Relaxed structures from a DFT study of interstitial Zn at the Ga core of the Lomer edge dislocation in GaAs (F-43m)

They can include metastable forms and reference structures, such as a clean host or a free molecule. Learned potentials proposed many of the starting structures, and made any amorphous part.

The defect in the dipole's cell (As280Ga280Zn, charge -2), relaxed in r2SCAN:
561
Lattice="19.9079 -20.1493 -2.0116 19.9108 20.1493 1.9971 0 0 16.0337" pbc="T T T"
Ga 19.956 -17.999 -0.012
As 22.058 -16.568 -0.012
As 18.092 -16.491 -0.009
Ga 24.439 -12.285 -0.013
Ga 20.454 -12.239 -0.009
Ga 16.549 -12.142 -0.009
Ga 12.632 -11.982 -0.007
As 26.506 -10.88 -0.014
As 18.536 -10.753 -0.009
As 22.465 -10.804 -0.01
As 10.615 -10.675 -0.006
As 14.639 -10.679 -0.007
Ga 8.631 -6.677 -0.007
Ga 12.6 -6.677 -0.008
Ga 16.506 -6.565 -0.009
Ga 20.38 -6.473 -0.01
Ga 24.393 -6.459 -0.012
Ga 28.487 -6.387 -0.013
Ga 32.564 -6.387 -0.014
As 10.615 -5.364 -0.013
As 6.724 -5.228 -0.009
As 14.507 -5.228 -0.011
As 18.362 -5.038 -0.009
As 22.325 -5.021 -0.011
As 26.37 -4.973 -0.01
As 34.681 -4.972 -0.017
As 30.525 -4.872 -0.014
Ga 9.374 -1.272 -0.027
Ga 11.853 -1.268 -0.024
Ga 5.532 -0.839 -0.021
Ga 15.694 -0.833 -0.021
Ga 1.538 -0.737 -0.003
Ga 19.694 -0.736 -0.01
Ga 23.735 -0.693 -0.009
Ga 37.317 -0.692 -0.018
Ga 27.792 -0.625 -0.013
Ga 33.257 -0.624 -0.014
As 19.555 -19.399 1.993
Ga 18.31 -15.082 1.995
Ga 22.266 -15.14 1.99
As 20.344 -13.66 1.994
As 24.354 -13.742 1.988
As 16.479 -13.519 1.995
Ga 18.537 -9.359 1.995
Ga 22.469 -9.359 1.994
Ga 26.504 -9.393 1.991
Ga 30.526 -9.396 1.993
Ga 10.615 -9.333 1.998
Ga 14.629 -9.334 1.996
As 8.606 -8.017 1.999
As 12.625 -8.017 1.997
As 16.581 -7.933 1.996
As 20.478 -7.898 1.994
As 24.472 -7.92 1.993
As 28.507 -7.883 1.991
Ga 10.615 -4.044 1.998
Ga 6.826 -3.873 1.999
Ga 14.404 -3.873 1.997
Ga 18.168 -3.624 1.995
Ga 22.138 -3.589 1.993
Ga 26.235 -3.513 1.994
Ga 34.815 -3.512 1.987
Ga 30.526 -3.368 1.991
As 8.786 -2.531 1.998
As 12.443 -2.532 1.997
As 5.113 -2.216 2
As 16.116 -2.214 1.996
As 20.051 -2.142 1.994
As 24.063 -2.114 1.996
As 36.987 -2.113 1.986
As 28.222 -2.008 1.991
As 32.828 -2.008 1.99
Zn 10.594 0.276 1.997
Ga 8.219 1.844 1.999
Ga 13.018 1.869 1.997
Ga 4.076 2.101 2.001
Ga 17.161 2.103 1.995
Ga 21.187 2.15 1.996
Ga 25.103 2.217 1.993
Ga 35.949 2.217 1.989
Ga 28.789 2.673 1.994
Ga 32.26 2.671 1.988
As 10.621 3.244 1.997
As 6.281 3.446 1.999
As 14.963 3.454 1.996
As 19.087 3.582 1.997
As 23.05 3.659 1.994
As 26.765 3.931 1.994
As 34.285 3.929 1.988
As 30.525 4.271 1.991
Ga 8.598 7.736 1.998
Ga 12.638 7.738 1.998
Ga 16.705 7.864 1.997
Ga 20.688 7.911 1.994
Ga 24.592 8.008 1.995
Ga 28.51 8.167 1.992
As 10.617 9.25 1.998
As 14.637 9.27 1.999
As 18.678 9.345 1.995
As 22.605 9.398 1.995
As 26.502 9.47 1.993
Ga 24.636 13.584 1.992
Ga 16.75 13.692 1.996
Ga 20.762 13.676 1.995
As 18.817 15.128 1.996
As 22.779 15.11 1.993
Ga 19.952 -17.997 3.996
As 22.049 -16.563 3.995
As 18.089 -16.49 3.999
Ga 24.439 -12.287 3.994
Ga 20.454 -12.24 3.998
Ga 16.549 -12.142 3.998
Ga 12.632 -11.982 4.001
As 26.504 -10.877 3.999
As 18.537 -10.753 3.998
As 22.465 -10.805 3.997
As 10.615 -10.675 4.002
As 14.64 -10.68 4
Ga 8.631 -6.678 4.005
Ga 12.6 -6.677 4.002
Ga 16.505 -6.565 4.001
Ga 20.38 -6.473 3.998
Ga 24.393 -6.459 3.997
Ga 28.487 -6.387 3.997
Ga 32.564 -6.387 3.995
As 10.615 -5.365 4.008
As 6.724 -5.228 4.007
As 14.507 -5.227 4.004
As 18.362 -5.038 4
As 22.325 -5.021 3.998
As 26.369 -4.973 3.999
As 34.681 -4.972 3.992
As 30.525 -4.872 3.995
Ga 9.375 -1.273 4.024
Ga 11.852 -1.268 4.018
Ga 5.533 -0.839 4.02
Ga 15.694 -0.834 4.013
Ga 1.538 -0.737 4.006
Ga 19.693 -0.736 3.999
Ga 23.735 -0.693 4
Ga 37.317 -0.692 3.99
Ga 27.793 -0.625 3.995
Ga 33.257 -0.624 3.994
As 7.726 0.504 4.029
As 13.499 0.513 4.02
As 3.678 0.698 4.005
As 17.553 0.7 3.998
As 21.586 0.75 4.001
As 25.609 0.842 3.996
As 35.443 0.842 3.993
As 29.279 1.336 3.998
As 31.769 1.334 3.992
Ga 10.621 4.722 4.008
Ga 6.416 4.909 3.998
Ga 14.821 4.912 3.997
Ga 18.878 5.009 4
Ga 22.832 5.068 3.997
Ga 26.676 5.302 3.998
Ga 34.375 5.301 3.992
Ga 30.526 5.57 3.995
As 8.57 6.247 4.014
As 12.667 6.251 4.014
As 16.79 6.408 4
As 20.798 6.49 3.998
As 24.661 6.632 3.998
As 28.516 6.834 3.996
As 32.536 6.834 3.994
Ga 14.639 10.757 4.004
Ga 18.673 10.791 3.999
Ga 22.604 10.791 3.999
Ga 26.512 10.815 3.997
As 16.67 12.231 4.001
As 24.56 12.216 3.997
As 12.636 12.266 4.003
As 20.664 12.251 3.999
Ga 22.973 16.524 3.998
Ga 19.005 16.561 4
As 21.091 18.007 3.999
As 19.555 -19.398 6.001
Ga 18.309 -15.082 6.004
Ga 22.264 -15.14 5.999
As 20.343 -13.659 6.002
As 24.35 -13.739 5.999
As 16.479 -13.519 6.003
Ga 18.538 -9.36 6.003
Ga 22.469 -9.359 6.002
Ga 26.502 -9.392 6.002
Ga 30.525 -9.396 6
Ga 10.616 -9.335 6.006
Ga 14.631 -9.335 6.004
As 8.605 -8.02 6.008
As 12.626 -8.02 6.005
As 16.582 -7.935 6.005
As 20.478 -7.898 6.002
As 24.471 -7.919 6.003
As 28.506 -7.883 6.001
Ga 10.616 -4.039 6.019
Ga 6.831 -3.872 6.016
Ga 14.399 -3.87 6.013
Ga 18.172 -3.63 6.008
Ga 22.137 -3.588 6.001
Ga 26.235 -3.512 6.003
Ga 34.815 -3.511 5.996
Ga 30.526 -3.368 5.999
As 8.786 -2.53 6.041
As 12.444 -2.528 6.036
As 5.106 -2.225 6.019
As 16.122 -2.223 6.014
As 20.05 -2.142 6.003
As 24.063 -2.114 6.004
As 36.987 -2.112 5.994
As 28.222 -2.008 6
As 32.827 -2.008 5.999
Ga 8.19 1.917 6.011
Ga 13.041 1.919 6.008
Ga 4.06 2.102 6.009
Ga 17.173 2.103 6.003
Ga 21.19 2.151 6.004
Ga 25.105 2.217 6.001
Ga 35.947 2.217 5.997
Ga 28.789 2.673 6.002
Ga 32.26 2.671 5.996
As 10.617 3.134 5.987
As 6.247 3.471 6.006
As 14.986 3.471 6.003
As 19.093 3.586 6.005
As 23.052 3.66 6.001
As 26.766 3.931 6.002
As 34.284 3.929 5.996
As 30.525 4.271 5.999
Ga 8.593 7.739 6.015
Ga 12.644 7.741 6.015
Ga 16.704 7.863 6.005
Ga 20.687 7.911 6.002
Ga 24.592 8.008 6.002
Ga 28.51 8.167 6
As 10.617 9.248 6.01
As 14.64 9.274 6.013
As 18.677 9.345 6.002
As 22.605 9.397 6.002
As 26.502 9.47 6
Ga 24.636 13.584 6.002
Ga 16.75 13.691 6.006
Ga 20.762 13.676 6.003
As 18.817 15.128 6.005
As 22.779 15.11 6.002
Ga 19.952 -17.997 8.005
As 22.049 -16.562 8.004
As 18.089 -16.49 8.008
Ga 24.439 -12.285 8.004
Ga 20.455 -12.24 8.007
Ga 16.55 -12.143 8.007
Ga 12.632 -11.983 8.009
As 26.511 -10.887 8.003
As 18.538 -10.754 8.006
As 22.465 -10.805 8.006
As 10.615 -10.677 8.01
As 14.64 -10.682 8.008
Ga 8.629 -6.681 8.014
Ga 12.604 -6.682 8.012
Ga 16.509 -6.568 8.011
Ga 20.381 -6.476 8.009
Ga 24.391 -6.456 8.005
Ga 28.487 -6.385 8.004
Ga 32.564 -6.385 8.003
As 10.616 -5.376 8.017
As 6.72 -5.234 8.018
As 14.511 -5.233 8.014
As 18.364 -5.041 8.012
As 22.324 -5.02 8.006
As 26.369 -4.972 8.007
As 34.681 -4.971 8
As 30.525 -4.871 8.003
Ga 9.4 -1.232 8.027
Ga 11.832 -1.232 8.024
Ga 5.551 -0.82 8.013
Ga 15.679 -0.818 8.009
Ga 1.54 -0.736 8.014
Ga 19.692 -0.735 8.007
Ga 23.734 -0.692 8.008
Ga 37.318 -0.691 7.999
Ga 27.793 -0.625 8.004
Ga 33.257 -0.624 8.003
As 7.751 0.532 8.013
As 13.479 0.533 8.01
As 3.68 0.7 8.014
As 17.551 0.701 8.007
As 21.586 0.751 8.009
As 25.609 0.843 8.005
As 35.443 0.843 8.002
As 29.278 1.336 8.006
As 31.768 1.334 8.001
Ga 10.617 4.638 8.007
Ga 6.41 4.915 8.011
Ga 14.823 4.915 8.008
Ga 18.878 5.009 8.009
Ga 22.832 5.068 8.006
Ga 26.676 5.302 8.006
Ga 34.375 5.301 8
Ga 30.526 5.57 8.003
As 8.585 6.219 8.01
As 12.649 6.22 8.009
As 16.792 6.41 8.01
As 20.799 6.491 8.006
As 24.661 6.632 8.006
As 28.516 6.834 8.004
As 32.536 6.834 8.002
Ga 14.641 10.758 8.015
Ga 18.673 10.791 8.007
Ga 22.603 10.79 8.007
Ga 26.511 10.814 8.005
As 16.671 12.232 8.011
As 24.559 12.215 8.006
As 12.636 12.266 8.012
As 20.663 12.251 8.007
Ga 22.968 16.517 8.011
Ga 19.005 16.562 8.009
As 21.091 18.006 8.008
As 19.555 -19.398 10.01
Ga 18.309 -15.081 10.012
Ga 22.264 -15.139 10.009
As 20.343 -13.659 10.012
As 24.35 -13.738 10.008
As 16.479 -13.518 10.012
Ga 18.541 -9.363 10.012
Ga 22.471 -9.361 10.011
Ga 26.503 -9.392 10.003
Ga 30.525 -9.396 10.006
Ga 10.616 -9.337 10.015
Ga 14.633 -9.339 10.013
As 8.604 -8.025 10.016
As 12.628 -8.025 10.014
As 16.585 -7.94 10.013
As 20.481 -7.902 10.012
As 24.472 -7.919 10.007
As 28.506 -7.883 10.006
Ga 10.616 -4.035 10.015
Ga 6.838 -3.864 10.016
Ga 14.394 -3.864 10.013
Ga 18.168 -3.622 10.012
Ga 22.137 -3.588 10.01
Ga 26.235 -3.512 10.011
Ga 34.815 -3.511 10.004
Ga 30.526 -3.368 10.008
As 8.79 -2.52 10.015
As 12.441 -2.52 10.014
As 5.118 -2.213 10.017
As 16.113 -2.212 10.013
As 20.05 -2.14 10.011
As 24.063 -2.114 10.013
As 36.987 -2.112 10.003
As 28.222 -2.008 10.008
As 32.828 -2.008 10.007
Ga 8.19 1.913 10.016
Ga 13.043 1.914 10.014
Ga 4.061 2.104 10.018
Ga 17.173 2.105 10.012
Ga 21.19 2.151 10.013
Ga 25.105 2.217 10.009
Ga 35.947 2.217 10.006
Ga 28.789 2.673 10.011
Ga 32.26 2.671 10.005
As 10.617 3.112 10.014
As 6.247 3.471 10.016
As 14.986 3.471 10.013
As 19.093 3.587 10.014
As 23.052 3.66 10.01
As 26.766 3.931 10.01
As 34.284 3.93 10.005
As 30.525 4.271 10.008
Ga 8.603 7.721 10.015
Ga 12.632 7.722 10.014
Ga 16.703 7.863 10.014
Ga 20.686 7.91 10.01
Ga 24.591 8.007 10.011
Ga 28.51 8.166 10.008
As 10.617 9.244 10.015
As 14.632 9.262 10.015
As 18.676 9.344 10.011
As 22.603 9.396 10.01
As 26.501 9.468 10.008
Ga 24.633 13.58 10.013
Ga 16.752 13.694 10.013
Ga 20.76 13.674 10.014
As 18.818 15.13 10.013
As 22.777 15.107 10.015
Ga 19.952 -17.997 12.014
As 22.049 -16.562 12.013
As 18.089 -16.489 12.017
Ga 24.44 -12.287 12.014
Ga 20.455 -12.241 12.017
Ga 16.55 -12.144 12.017
Ga 12.632 -11.983 12.019
As 26.504 -10.877 12.006
As 18.538 -10.755 12.017
As 22.466 -10.806 12.017
As 10.615 -10.677 12.02
As 14.64 -10.681 12.018
Ga 8.628 -6.682 12.018
Ga 12.603 -6.681 12.016
Ga 16.508 -6.568 12.014
Ga 20.382 -6.475 12.013
Ga 24.393 -6.459 12.013
Ga 28.487 -6.387 12.011
Ga 32.564 -6.387 12.01
As 10.616 -5.376 12.013
As 6.72 -5.234 12.014
As 14.51 -5.233 12.013
As 18.364 -5.041 12.013
As 22.326 -5.022 12.013
As 26.37 -4.973 12.015
As 34.68 -4.972 12.008
As 30.525 -4.872 12.011
Ga 9.4 -1.232 12.004
Ga 11.832 -1.231 12.003
Ga 5.551 -0.819 12.02
Ga 15.679 -0.819 12.017
Ga 1.54 -0.736 12.023
Ga 19.692 -0.735 12.016
Ga 23.734 -0.692 12.017
Ga 37.318 -0.691 12.007
Ga 27.793 -0.625 12.012
Ga 33.257 -0.624 12.012
As 7.751 0.532 12.019
As 13.479 0.533 12.018
As 3.68 0.701 12.023
As 17.551 0.701 12.015
As 21.586 0.751 12.017
As 25.609 0.843 12.013
As 35.443 0.843 12.011
As 29.279 1.336 12.015
As 31.769 1.334 12.009
Ga 10.617 4.638 12.021
Ga 6.41 4.915 12.021
Ga 14.823 4.915 12.018
Ga 18.879 5.01 12.018
Ga 22.832 5.068 12.014
Ga 26.676 5.302 12.015
Ga 34.375 5.301 12.009
Ga 30.526 5.57 12.012
As 8.584 6.219 12.02
As 12.649 6.22 12.019
As 16.792 6.41 12.019
As 20.799 6.491 12.015
As 24.661 6.632 12.015
As 28.516 6.834 12.013
As 32.536 6.834 12.011
Ga 14.64 10.757 12.015
Ga 18.671 10.789 12.016
Ga 22.6 10.786 12.016
Ga 26.51 10.81 12.014
As 16.67 12.231 12.015
As 20.661 12.247 12.016
As 24.556 12.209 12.014
As 12.636 12.266 12.017
Ga 22.974 16.527 12.015
Ga 19.005 16.562 12.017
As 21.092 18.009 12.016
As 19.555 -19.398 14.018
Ga 18.31 -15.082 14.021
Ga 22.266 -15.141 14.019
As 20.344 -13.66 14.021
As 24.355 -13.743 14.02
As 16.48 -13.519 14.021
Ga 18.538 -9.359 14.02
Ga 22.469 -9.359 14.02
Ga 26.504 -9.393 14.014
Ga 30.526 -9.396 14.014
Ga 10.615 -9.335 14.023
Ga 14.631 -9.335 14.022
As 8.605 -8.02 14.024
As 12.626 -8.02 14.022
As 16.582 -7.934 14.021
As 20.478 -7.898 14.019
As 24.472 -7.92 14.018
As 28.507 -7.883 14.015
Ga 10.616 -4.039 14.01
Ga 6.831 -3.872 14.015
Ga 14.399 -3.87 14.014
Ga 18.173 -3.63 14.016
Ga 22.138 -3.589 14.018
Ga 26.236 -3.513 14.019
Ga 34.815 -3.512 14.012
Ga 30.526 -3.368 14.016
As 8.787 -2.531 13.989
As 12.444 -2.527 13.992
As 5.106 -2.226 14.014
As 16.122 -2.222 14.013
As 20.051 -2.143 14.019
As 24.064 -2.114 14.021
As 36.987 -2.113 14.011
As 28.222 -2.008 14.016
As 32.828 -2.008 14.015
Ga 8.191 1.918 14.02
Ga 13.04 1.918 14.02
Ga 4.06 2.103 14.027
Ga 17.173 2.103 14.021
Ga 21.19 2.151 14.022
Ga 25.104 2.217 14.018
Ga 35.947 2.217 14.015
Ga 28.789 2.673 14.019
Ga 32.26 2.671 14.013
As 10.617 3.134 14.041
As 6.247 3.471 14.026
As 14.986 3.471 14.023
As 19.093 3.586 14.023
As 23.052 3.66 14.019
As 26.766 3.931 14.019
As 34.284 3.93 14.014
As 30.525 4.271 14.016
Ga 8.593 7.739 14.015
Ga 12.643 7.741 14.013
Ga 16.704 7.863 14.024
Ga 20.687 7.91 14.02
Ga 24.591 8.007 14.02
Ga 28.51 8.166 14.017
As 10.617 9.248 14.02
As 14.64 9.274 14.018
As 18.676 9.344 14.021
As 22.604 9.396 14.021
As 26.501 9.468 14.019
Ga 24.633 13.58 14.015
Ga 16.749 13.691 14.021
Ga 20.76 13.674 14.018
As 18.816 15.128 14.021
As 22.776 15.107 14.014
As 7.725 0.505 16.002
As 13.498 0.512 16.007
As 3.678 0.699 16.031
As 17.553 0.699 16.024
As 21.587 0.75 16.026
As 25.609 0.843 16.022
As 35.443 0.843 16.019
As 29.279 1.336 16.023
As 31.769 1.334 16.017
Ga 10.621 4.723 16.02
Ga 6.416 4.909 16.035
Ga 14.821 4.912 16.029
Ga 18.878 5.009 16.028
Ga 22.832 5.068 16.023
Ga 26.676 5.302 16.023
Ga 34.375 5.3 16.018
Ga 30.526 5.569 16.021
As 8.571 6.248 16.016
As 12.667 6.251 16.014
As 16.79 6.408 16.029
As 20.798 6.49 16.024
As 24.661 6.632 16.024
As 28.516 6.833 16.022
As 32.536 6.833 16.02
Ga 14.639 10.757 16.027
Ga 18.673 10.791 16.024
Ga 22.603 10.791 16.024
Ga 26.511 10.814 16.022
As 16.67 12.231 16.025
As 24.559 12.215 16.022
As 12.636 12.266 16.027
As 20.663 12.251 16.024
Ga 22.968 16.517 16.018
Ga 19.004 16.561 16.025
As 21.091 18.006 16.024
